DFT results

- boron- and fluorine-doped TiO₂ anatase (1 B in place of titanium and 1 F in place of oxygen in 16 formula units), minimum-energy configuration among those examined, symmetry P1, at zero applied stress: DD-PBE0 on r²SCAN+rVV10 geometries (remark: not checked against measurements) calculated band gap 3.66 eV
- adsorbate-free cubic-phase TaN(100) with structural distortion, O atom (bonded to C and Si, and to Ta of the surface; O-C 1.43 Å, O-Si 1.84 Å, O-surface Ta 2.21 Å; one of 2 alike) of intact adsorbed Si(OEt)4, coverage 0.65 × 10¹⁴ cm⁻²: r²SCAN on r²SCAN+rVV10 geometries (remark: the thin slab distorts; the surface is metastable, as it has a lower form; the hole is probably overscreened in this small cell) Bader charge of O (with the core hole, counting its charge) -0.81 e, adsorbate's gain of Bader electrons with the core hole (which overstates the charge transfer) 0.42
- Si, Te–Pt complex (Te(Si)–Pt(Si)), most stable configuration of each charge state: r2SCAN meta-GGA (remark: the spin is unsure) transition level above valence band (+1/0) 0.45 eV, pressure coefficient of the transition level's height above the valence band (+1/0) -2 meV/GPa, pressure coefficient of the transition level's depth below the conduction band (+1/0) -15 meV/GPa
- bare amorphous InGaZnO₄ substrate, N atom (in C2H6N; bonded to 2 C, and to Ga and In of the surface) of the adsorbed product of the step Hf(NMe2)3* → Hf(NMe2)2* + NMe2* (earlier: Hf(NMe2)4 dissociates at its bond to NMe2), coverage 0.86 × 10¹⁴ cm⁻²: r²SCAN on r²SCAN+rVV10 geometries (remark: one small patch, and a learned potential made the glass; the product may have lower forms) Bader charge of N (ground state) -1.27 e, Bader charge of N (with the core hole, counting its charge) -1.19 e, adsorbate's gain of Bader electrons with the core hole (which overstates the charge transfer) 0.33
- gallium zinc oxide (amorphous, 1 Ga per 5 Zn), O atom (neighbours Zn at 1.82 Å (which has 3 O), Zn at 1.94 Å (4 O), Zn at 1.94 Å (4 O); 3.07 Å from the defect) at an O vacancy with one H 2.4 Å away (charge 0; as H on metal; the missing O was bonded to 1 Ga and 3 Zn; the metals nearest to the vacant site are Ga at 1.7 Å, Zn at 2.1 Å, Zn at 2.1 Å, Zn at 2.5 Å and Ga at 3.2 Å): LAK on r²SCAN geometries (remark: not checked against measurements; a learned potential made the glass; this form is never the stable one in HSE06) isotropic ¹⁷O hyperfine coupling -37.9 MHz, principal ¹⁷O hyperfine value (smallest in size) -27.8 MHz, principal ¹⁷O hyperfine value (middle in size) -28.3 MHz, principal ¹⁷O hyperfine value (largest in size) -57.5 MHz
- clean (110) surface of molybdenum, I atom (bonded to Ti, and to 2 Mo of the surface; one of 2 alike) of intact adsorbed TiI4, coverage 0.89 × 10¹⁴ cm⁻²: RPBE ΔSCF on r²SCAN+rVV10 geometries (remark: its lab check passed, but had no case like this; partly dissociated, with a bond stretched by over 18%; at best metastable, as a reacted form is lower) core-level I 3d5/2 binding energy (from the Fermi level, calibrated to one measured line) 620.25 eV
- hexagonal La2O3 (P-3m1), Hf on La's site next to Hf on La's site, charge +2, on the O site with 4 La at 2.37 to 2.45 Å, atom: Hf with 6 O at 2.07 to 2.22 Å, part of the defect: r2SCAN meta-GGA Bader charge of Hf (ground state) 2.59 e
- amorphous indium gallium zinc oxide with an atomic ratio of In:Ga:Zn = 3:2:1, 11 non-hydroxyl O atoms (those within 4 Å of the defect) at interstitial H (charge -1; as a hydroxyl; nearest metals Zn at 2.2 Å, Zn at 2.4 Å, Zn at 2.5 Å, In at 3.0 Å and In at 3.1 Å): r2SCAN meta-GGA (remark: not checked against measurements; a learned potential made the glass; the structure isn't a minimum in HSE06; it may ionize in a larger cell; metals trap two of the electrons, and in HSE06 such forms are almost never as stable as charge +1; without the cell's charged background, about 0.2 eV higher per unit of positive charge) mean initial-state O 1s binding-energy shift (relative to the same atoms without the defect) 0.01 eV
- (0001) face of β-Si₃N₄ with 6.0 × 10¹⁴ NH₂/cm² and 6.0 × 10¹⁴ NH/cm², one impact of a neutral 25 eV Ar atom, incident along the normal, on a line that passes 1.55 Å from H 0.1 Å above the top and 0.40 Å from H 0.8 Å below the top, slab at 0 K, depths below the host's highest atom, negative above it: r²SCAN molecular dynamics (remark: one trajectory, not a mean) depth of the projectile (at 37.1 fs) 0.54 Å, depth of the projectile (at 54.4 fs) 1.05 Å, depth of the projectile (at 91.4 fs) 0.70 Å, depth of the projectile (at 119.8 fs) -0.28 Å, depth of the projectile (at 160.8 fs) -2.03 Å, depth of the projectile (at 186.6 fs) -3.21 Å
- GaN, vacancy–Zn complex (V(Ga)–Zn(Ga)), net spin moment: 3 μB for charge -1, 2 μB for charge -2: DD-r²SCAN + one-dimensional multiphonon theory with HSE06 coupling (remark: the spin is unsure; the pair isn't bound at some charges; from an extrapolated curve; other routes probably dominate; such values missed their lab check badly, and real capture can be far faster) direct multiphonon capture cross-section at 300 K (electron capture at charge -1) 7.5e-24 cm²
- SiC (P6₃mc), Cu substituting for Si at the C-core basal-plane 90° Shockley partial, 4H polytype, Burgers vector 1/3⟨1-100⟩, line along ⟨11-20⟩, glide plane (0001), core structure: glide set, with the single-period reconstruction, one defect per 12.3 Å of line: r2SCAN meta-GGA (remark: not checked against measurements) transition level above the bulk valence band (0/-1, at the core) 1.31 eV, transition level above the bulk valence band (-1/-2, at the core) 1.78 eV, transition level above the bulk valence band (+1/0, in the bulk) 0.02 eV, transition level above the bulk valence band (0/-1, in the bulk) 0.97 eV, transition level above the bulk valence band (-1/-2, in the bulk) 1.63 eV, transition level above the bulk valence band (-2/-3, in the bulk) 2.35 eV
- 6-cation-layer brookite TiO₂(010) slab in vacuum, top and bottom surfaces each with 2 H₂O added per 47 Å², Miller indices of the 9.2 × 5.4 × 5.1 Å cell: r²SCAN+rVV10 (remark: not checked against measurements; sensitive to the arrangement of H; the k-mesh can miss a band edge) ionisation energy (mean of both faces) 7.22 eV, electron affinity (mean of both faces) 4.18 eV, calculated band gap (counting any surface states) 3.04 eV
- Ge(100)-(2×1), with one H on each dimer atom, etch step (*Ge)2(*GeH)GeBr + Br2(g) → (*Ge)2GeBr2 + *GeHBr (Br2 breaking the Ge-Ge dimer bond), 1.28 nm² cell: r²SCAN+rVV10 (remark: its k-points omit Γ, so the gap may be too wide) calculated gap of the thin slab with its surface states (before the step) 1.39 eV, calculated gap of the thin slab with its surface states (after the step, with any gaseous product gone) 1.48 eV
- a Ge vacancy near the interface of Al2O3 on Ge(001), 7.6 Å into the Ge from interface 1, the upper (001) face of Ge against Al2O3, at a site bonded to 4 Ge: HSE06 hybrid DFT (remark: one site in one model; one charge is only metastable; not converged with the cell's size; this method missed its lab check) transition level above valence band of Ge (0/-1) -0.01 eV, transition level below conduction band of Ge (0/-1) 0.68 eV, transition level above valence band of amorphous Al2O3 (0/-1) 2.27 eV, transition level below conduction band of amorphous Al2O3 (0/-1) 3.17 eV
- TiSi₂ deposition via 4 TiF₄(g) + 6 SiH₂Cl₂(g) → TiSi₂(s) + 3 TiCl₄(g) + 4 SiF₄(g) + 6 H₂(g): optB88-vdW//rev-vdW-DF2 (remark: this method missed its lab check, putting depositions too far uphill) electronic reaction energy -4.51 eV, reaction free energy with each gas at 1 bar (200 °C) -5.31 eV, reaction free energy with each gas at 1 bar (300 °C) -5.45 eV, reaction free energy with each gas at 1 bar (400 °C) -5.60 eV
- gallium zinc oxide (amorphous, 5 Ga per 1 Zn), Ga atom (bonded to 4 O; to 5 O without the defect; 1.96 Å from the defect) at an O vacancy holding one H (charge +1; as H on metal; the missing O was bonded to 3 Ga; nearest metals Ga at 1.6 Å, Ga at 2.0 Å, Ga at 3.0 Å, Ga at 3.1 Å and Zn at 3.3 Å): HSE06 on r²SCAN geometries (remark: such values missed their lab check; a learned potential made the glass; includes a lasting rearrangement of the glass) quadrupole coupling C_Q of ⁷¹Ga 13.2 MHz
- cubic BN, Ir substituting for B (Ir(B)): HSE06 hybrid DFT highest stable charge 2 e
- H at an interstitial site in amorphous In-Ta oxide (In:Ta = 5:1 at. ratio): DD-PBE0 (remark: a learned potential made the glass; not checked against measurements; in r2SCAN it would probably ionise first at most sites) standard deviation over sites of the lowest single-hop barrier (charge -1, H moves among the metals) 0.29 eV
- Al(acac)(CH₃)₂* → Al(CH₃)₂* + acac* on the Al/Ru-terminated RuAl(110) surface, acac: acetylacetonate: rev-vdW-DF2 (remark: this method missed its lab check) activation barrier from the adsorbed reactant 1.34 eV, energy of the transition state relative to the gas-phase reactant -1.07 eV
- monoclinic HfO₂ (P2₁/c), Cu–In complex (Cuᵢ–In(Hf)), q = 0: r2SCAN meta-GGA Bader charge of O (one atom 1.8 Å from the defect's centre) -1.33 e, Bader charge of O (mean over 2 atoms 1.9 Å from the defect's centre) -1.29 e, Bader charge of O (one atom 2.4 Å from the defect's centre) -1.34 e, Bader charge of O (one atom 2.9 Å from the defect's centre) -1.29 e, Bader charge of O (mean over 3 atoms 3.0 Å from the defect's centre) -1.31 e, Bader charge of Hf (one atom 3.0 Å from the defect's centre) 2.64 e
- β-Ga₂O₃ (C2/m), Te substituting for O (Te(O)), charge state +2, at the O site coordinated by 3 Ga at 1.84–1.94 Å: r2SCAN meta-GGA (remark: such values missed their lab check, which had only other elements) initial-state Ga 2p binding-energy shift from the perfect crystal (one atom 4.3 Å from the defect's centre) 1.04 eV
- gaseous V(NtBu)I2, name: (tert-butylimido)diiodovanadium: ωB97M-V//ωB97X-D3(BJ) (remark: not checked against measurements) adiabatic electron affinity 2.74 eV
- amorphous HfO2 on monolayer WS2, Hf atom (bonded to 7 O at 2.01 to 2.39 Å; 2.9 Å from the defect's centre; 2.5 Å into the amorphous HfO2 from the interface) at interstitial H (charge +1; 0.5 Å into the amorphous HfO2 from the interface) in a stack: r²SCAN ΔSCF on HSE06+D3(BJ) geometries (remark: atoms' shifts narrowly missed their lab check; one small model of the interface; the frozen core made Hf's shifts 21% too large in test molecules) core-level Hf 4f binding-energy shift (relative to the same atom without the defect) 0.62 eV
- 1st TS of Al-As scission in AlAs wet etching (etchant H₃PO₄, water solvent, cluster model AlCl₂(H₂O)-AsH₂), 3 further explicit waters, etchant at 1 mol/L, a path on which the metal first binds the new group; at this point: H transfer: ωB97M-V/SMD//B3LYP-D4 Al-As Wiberg bond order (bond to the leaving group) 0.65, intrinsic atomic orbital charge on the central Al 1.03 e, intrinsic atomic orbital charge on the leaving As -0.10 e
- N(CH₃)₂_ad on the RhAl(110) facet terminated by both Al and Rh and already bearing P adatoms at an areal density of 5.9 nm⁻², surface cell area 1.01 nm²: optB88-vdW//rev-vdW-DF2 (remark: the same calculation in rev-vdW-DF2 missed its lab check on clean surfaces; the surface itself rearranges) formation energy (against CH4(g), NH3(g) and H2(g)) 1.13 eV, change in adsorption energy from the clean surface (positive if weaker) -0.15 eV
- amorphous indium gallium zinc oxide with an atomic ratio of In:Ga:Zn = 5:1:3, O atom (bonded to 2 In and 1 Zn; 3.65 Å from the defect) at interstitial H (charge +1; as a hydroxyl; nearest metals In at 2.5 Å, Ga at 2.5 Å, Zn at 2.9 Å, In at 2.9 Å and In at 3.1 Å): LAK on r²SCAN geometries (remark: such values missed their lab check; a learned potential made the glass; includes a lasting rearrangement of the glass) quadrupole coupling C_Q of ¹⁷O 5.21 MHz
- reaction H2* → 2 H* on Si-terminated Mo3Si(110) precovered with 17.7 H per nm², surface cell area 1.35 nm²: harmonic transition-state theory on r²SCAN+rVV10//rev-vdW-DF2 (remark: the same calculation in rev-vdW-DF2 missed its lab check on clean surfaces' barriers; the layer rearranges into a higher form than its reference, and a lower one may exist; an adsorbed state may be short-lived; the search may have missed a lower arrangement of the layer) log10 of the backward rate constant in s⁻¹ (300 °C, per site at unit coverages) 11.3
- TiN(100) (bare), band of the Ti-O stretch of O bonded to Mo and Ti (the lower in wavenumber of 2 such; one mode per cell) at the reacting site after the step MoO2Cl2 → MoO2Cl* + Cl*, cell area 1.2 nm²: rev-vdW-DF2 (remark: such values missed their lab check in r2SCAN+rVV10; the product may have lower forms) harmonic wavenumber 351 cm-1
- Cu₃Al (Pmmn), free-standing [001] nanowire (d = 0.49 nm), a shorter than b, 7 atoms per repeat, as Al₂Cu₅: PBEsol on rescaled r²SCAN geometries (remark: partly reconstructed from the ideal cut; run without spin, though it may be magnetic) density of states at the Fermi level 0.866 states/(eV atom)
- ZnTe, P–Cl complex (P(Te)–Cl(Te)), Cs-symmetric defect, net charge 0: r2SCAN meta-GGA mean distance from P to 4 Zn neighbours (for the defect's P, 64-site cell, one k-point) 2.318 Å, mean distance from Cl to 3 Zn neighbours (for the defect's Cl, 64-site cell, one k-point) 2.593 Å, net spin moment 0 μB
- SiH₃CH₃ adsorbed on the Si-terminated (011) surface of MnP-type RhSi (axes b < a < c) with 8.8 Cl per nm² adsorbed beforehand, surface cell area 1.58 nm²: RPBE//rev-vdW-DF2 (remark: the same calculation in rev-vdW-DF2 missed its lab check on clean surfaces; a pose with a barely broken bond is lower; an adsorbed state may be short-lived) adsorption energy (negative if bound) 0.14 eV
- a free-standing (101) film of 6 cation layers cut from anatase (I41/amd) TiO2, 2×1 cell, bare, doped with 2 Al for Ti and 1 O vacancy per 39 Å² cell, dopants in the middle layers: r²SCAN+rVV10 (remark: not checked against measurements) solution energy (taking up corundum and giving off rutile TiO2) 0.912 eV per Al, magnitude of the change on doping in the vacuum-level step 0.17 eV